Ni(Me-amd)2 adsorbed on Ni/Si-terminated NiSi(111) precovered with 2.6 H per nm², 1.54 nm² cell, Me-amd: N,N'-dimethylacetamidinate by rev-vdW-DF2 -> shortest adsorbate-to-substrate Ni–Si bond distance 2.18 Å, shortest bond between an Ni atom of the adsorbate and an Ni atom of the surface 2.75 Å, shortest adsorbate-to-substrate N–Si bond distance 1.81 Å, maximum Ni-N bond length within the adsorbate 1.98 Å, maximum C-N bond length within the adsorbate 1.47 Å, maximum C-C bond length within the adsorbate 1.51 Å